Formula  Symmetry  Method  Magnetocrystalline anisotropy energy per unit volume [MJ/m³]  E_MCA [meV per magnetic atom]
Ti6Co5Pd  Immm, No. 71  r²SCAN + spin-orbit coupling  0.010  0.0021
V2Co3Si  P63/mmc, No. 194  r²SCAN + spin-orbit coupling  -0.31  -0.027
VPd14Sn  P4/mmm, No. 123  r²SCAN + spin-orbit coupling  0.016  0.025
ScV2Pd9  P4/mmm, No. 123  r²SCAN + spin-orbit coupling  -0.087  -0.049